First-principles data

r²SCAN+rVV10 run on potassium tantalum lead oxide (K3Ta2PbO9) (#164), neutral interstitial tantalum, 30-atom cell finished: density of states N(E) averaged over approximately EF ± 0.4 eV = 0.080 states/eV per atom
r2SCAN run on Cu3Au-type Ir3V, tin incorporated on the vanadium sublattice, 1 in 8 finished: density of states N(E) averaged over approximately EF ± 0.4 eV = 0.558 states/eV per atom